With r2SCAN+rVV10, we obtain for RbTl₂HoBr₆ [R3, No. 146] a first-neighbor distance r(Ho–Br) of 2.77 Å, a first-neighbor distance r(Tl–Br) of 3.25 Å and a first-neighbor distance r(Rb–Br) of 3.27 Å.
With DFT-r2SCAN, we obtain for Zr3CoRu2 [P4/mmm] a first-neighbor distance r(Zr–Co) of 2.79 Å and a first-neighbor distance r(Zr–Ru) of 2.81 Å.
With DFT-r2SCAN, we obtain for TiMn₂Pt₈ [C2/m, No. 12] a first-neighbor distance r(Mn–Pt) of 2.69 Å, a first-neighbor distance r(Ti–Pt) of 2.72 Å and a shortest Pt–Pt bond length of 2.74 Å.
With r2SCAN+U, we obtain for Ac₂FeCrO₆ [P4/mmm, No. 123] a first-neighbor distance r(Cr–O) of 1.97 Å, a first-neighbor distance r(Fe–O) of 1.98 Å and a first-neighbor distance r(Ac–O) of 2.80 Å.
Calculations on CuAl2Se3S [P1] with DFT-r2SCAN yield a first-neighbor distance r(Al–S) of 2.26 Å, a first-neighbor distance r(Cu–S) of 2.30 Å and a first-neighbor distance r(Cu–Se) of 2.39 Å.
Calculations on Na3CeHo2S6 [C2/m] with DFT-r2SCAN yield a first-neighbor distance r(Ho–S) of 2.74 Å, a first-neighbor distance r(Ce–S) of 2.84 Å and a first-neighbor distance r(Na–S) of 2.87 Å.
Calculations on Ce₃Y₅N₈ [R3̄m, No. 166] with DFT-r2SCAN yield a first-neighbor distance r(Y–N) of 2.46 Å and a first-neighbor distance r(Ce–N) of 2.49 Å.
With DFT-r2SCAN, we obtain for Sr₂NiCuGe₄ [Amm2, No. 38] a first-neighbor distance r(Ni–Ge) of 2.38 Å, a first-neighbor distance r(Cu–Ge) of 2.43 Å and a first-neighbor distance r(Sr–Ge) of 3.23 Å.
Calculations on La₂RhIr₃Sn₄ [P4̄m2, No. 115] with DFT-r2SCAN yield a first-neighbor distance r(Ir–Sn) of 2.60 Å, a first-neighbor distance r(Rh–Sn) of 2.64 Å and a first-neighbor distance r(La–Ir) of 3.42 Å.
With DFT-r2SCAN, we obtain for FeNi₆Ga [P4/mmm, No. 123] a first-neighbor distance r(Fe–Ni) of 2.47 Å, a shortest Ni–Ni bond length of 2.47 Å and a first-neighbor distance r(Ni–Ga) of 2.50 Å.
With DFT-r2SCAN, we obtain for Y₅Co₂Au₂ [P1̄, No. 2] a shortest Co–Co bond length of 2.17 Å, a first-neighbor distance r(Y–Co) of 2.87 Å and a first-neighbor distance r(Y–Au) of 2.93 Å.
Calculations on Cs2PaI2Br4 [C2/m] with r2SCAN+rVV10 yield a first-neighbor distance r(Pa–Br) of 2.79 Å, a first-neighbor distance r(Pa–I) of 3.04 Å and a first-neighbor distance r(Cs–Br) of 3.84 Å.
Calculations on Mg₂GaGe [Amm2, No. 38] with DFT-r2SCAN yield a first-neighbor distance r(Ga–Ge) of 2.54 Å, a first-neighbor distance r(Mg–Ga) of 2.70 Å and a first-neighbor distance r(Mg–Ge) of 2.71 Å.
With r2SCAN+rVV10, we obtain for Cs₂HBr [R3m, No. 160] a first-neighbor distance r(Cs–H) of 3.21 Å and a first-neighbor distance r(Cs–Br) of 3.56 Å.
Calculations on Hg3VO2F6 [C2/m] with r2SCAN+U+rVV10 yield a first-neighbor distance r(V–F) of 1.84 Å and a first-neighbor distance r(Hg–O) of 2.08 Å.
With DFT-r2SCAN, we obtain for Pd₃Pt₄Al₂ [C2/m, No. 12] a first-neighbor distance r(Pd–Al) of 2.68 Å, a first-neighbor distance r(Pd–Pt) of 2.70 Å and a first-neighbor distance r(Pt–Al) of 2.70 Å.